{"formula": "MoO3 (molybdenum trioxide)", "sg": "P4/ncc, #130", "xc": "MACE-MPA-0 (machine-learned potential)", "highest zone-centre vibration of the computed cell [cm⁻¹]": 1015}
{"formula": "SrZrAsPO8", "sg": "Cm, #8", "xc": "MACE-MPA-0 (machine-learned potential)", "highest zone-centre vibration of the computed cell [cm⁻¹]": 1091}
{"formula": "NaAuF4 (sodium tetrafluoroaurate)", "sg": "I4/mcm, #140", "xc": "r2SCAN", "highest zone-centre vibration of the computed cell [cm⁻¹]": 579.6}
{"formula": "AlIn2GaO4F4", "sg": "Cm", "xc": "HISS+SOC", "highest zone-centre vibration of the computed cell [cm⁻¹]": 776.2}
{"formula": "CrRh2Sn", "sg": "I4/mmm, #139", "case": "+2% axial strain in the [110] direction", "xc": "SevenNet-l3i5 (machine-learned potential)", "highest zone-centre vibration of the computed cell [cm⁻¹]": 222.2, "energy relative to the unstrained cell [meV/atom]": 2.038, "uniaxial stress, positive in tension [GPa]": 1.969}
{"formula": "Sn3GeS8", "sg": "P1", "xc": "r2SCAN", "highest zone-centre vibration of the computed cell [cm⁻¹]": 411.3, "energy of mixing from SnS2 and GeS2 in the P21 structure [meV/atom]": -8.076}
{"formula": "MnGa2S2O2", "sg": "C2, #5", "xc": "LDA", "remark": "not the ground state", "highest zone-centre vibration of the computed cell [cm⁻¹]": 604.0, "largest spin moment on one atom [μB]": 4.639, "energy of mixing from MnGa2S4 and MnGa2O4 in the I-4 structure [meV/atom]": 30.58}
{"formula": "Rb2LuGaCl6", "sg": "R-3, #148", "xc": "PET-OMAD-S (machine-learned potential)", "highest zone-centre vibration of the computed cell [cm⁻¹]": 259.0}
{"formula": "FeVO4", "sg": "F222", "case": "on the lattice of FeNbO4", "xc": "PET-OMat-S (machine-learned potential)", "highest zone-centre vibration of the computed cell [cm⁻¹]": 657.5}
{"formula": "AsTaO4", "sg": "Pnc2", "xc": "PBEsol", "highest zone-centre vibration of the computed cell [cm⁻¹]": 815.9}
{"formula": "CsKPdI3Cl", "sg": "Pm, #6", "xc": "HSE06", "highest zone-centre vibration of the computed cell [cm⁻¹]": 269.9, "energy of mixing from CsKPdCl4 and CsKPdI4 in the Pmmm structure [meV/atom]": 5.459}
{"formula": "Ag2AsPN4", "sg": "I-4, #82", "xc": "r2SCAN+D3(BJ)-ATM", "highest zone-centre vibration of the computed cell [cm⁻¹]": 989.8}